Compound & Space group & System & Method & Remark & Change in the ideal tensile strength from the pure host's [%] \\
\hline
TiN & Fm-3m & ordered alloy with Mo on 1 of 8 Ti sites, neutral Ti7MoN8 cell of symmetry Fm-3m, in tension along [100], other stresses relaxed & RPBE & not checked against measurements; earlier instabilities weren't tested; the pure host has one before its peak; too small to tell from the k-mesh's error & -0.5 \\